DFT results

Sc2NiPt (P4/mmm) by r2SCAN → Im ε_inter at ħω = 0.5 eV 20, Im ε_inter at ħω = 0.75 eV 14, Im ε_inter at ħω = 1 eV 15, Im ε_inter at ħω = 1.25 eV 7.9, Im ε_inter at ħω = 1.5 eV 7.5, Im ε_inter at ħω = 2 eV 6.7